Simulation summary

MS-B86bl predicts that the point defect I<sub>Te</sub> (site 1 of 2) in monoclinic Sc<sub>4</sub>SbTe<sub>3</sub> in C2/m, #12 (1 in 18) has a DOS near E<sub>F</sub> (about ±0.4 eV) of 0.671 states/eV per atom.
PBEsol gives tetragonal LiPdH in P4/mmm, #123 a DOS near E<sub>F</sub> (about ±0.4 eV) of 0.142 states/eV per atom.
r2SCAN gives Ti4AlC3 in P63/mmc a DOS near E<sub>F</sub> (about ±0.4 eV) of 0.266 states/eV per atom.
HSE06 gives the point defect Sn<sub>As</sub> in monoclinic In<sub>5</sub>N<sub>2</sub>PAs<sub>2</sub> in Cm, #8 (1 in 6) a DOS near E<sub>F</sub> (about ±0.4 eV) of 0.065 states/eV per atom.